Simulation summary

GaSb (gallium(III) antimonide) (F4̄3m, no. 216), same cell size and shape as InSb
functional: MACE-MPA-0 (machine-learned potential)
bulk modulus B: 14 GPa
experiment: unstrained GaSb (zincblende, F-43m): bulk modulus 57 GPa